First-principles data

We ran PBE+D3(BJ) on trigonal TiZrS4 in P-3m1, No. 164 ((0001)-plane biaxial strain: +1.2%) and found that its total energy per atom referenced to zero strain is 2.327 meV/atom and its average of the two in-plane principal stresses (tension taken as positive) is 1.908 GPa.

When antiperovskite Cr3GaN in Pm-3m (-3.6% biaxial strain in the (001) plane) is calculated with SevenNet-0 (machine-learned potential), the total energy per atom referenced to zero strain is 39.45 meV/atom and the average of the two in-plane principal stresses (tension taken as positive) is -16.63 GPa.

When monoclinic InAl3N4 in Cm, No. 8 (uniaxial strain ε = -1.5% along [010]) is calculated with DFT-r2SCAN, the total energy per atom referenced to zero strain is 2.483 meV/atom and the uniaxial stress (tension positive) is -4.442 GPa.

We ran PET-OMat-S (machine-learned potential) on Ge3Si3N8 in P-6 (-3% biaxial strain in the (0001) plane) and found that its total energy per atom referenced to zero strain is 29.57 meV/atom and its average of the two in-plane principal stresses (tension taken as positive) is -13.77 GPa.

We ran PET-MAD-S 1.6 (machine-learned potential) on 4H-Ge (strained +5.4% in shear between [1-100] and [11-20]) and found that its total energy per atom referenced to zero strain is 7.695 meV/atom and its shearing stress (τ) is 2.080 GPa.

When h-BN in P6_3/mmc, No. 194 (strained +3.38% in shear between [1-100] and [11-20]) is calculated with GFN1-xTB (tight binding), the total energy per atom referenced to zero strain is 9.882 meV/atom and the shearing stress (τ) is 10.20 GPa.

When trigonal HgZn2SeTe2 in P3m1, No. 156 (biaxially strained by -3.6% in the (0001) plane, cell otherwise fixed) is calculated with DFT-PBEsol, the total energy per atom referenced to zero strain is 28.24 meV/atom and the average of the two in-plane principal stresses (tension taken as positive) is -4.702 GPa.

We ran DFT-PBE on trigonal La3YO6 in P3m1, No. 156 (uniaxial strain ε = -3% along [1-100]) and found that its total energy per atom referenced to zero strain is 2.667 meV/atom and its uniaxial stress (tension positive) is -2.003 GPa.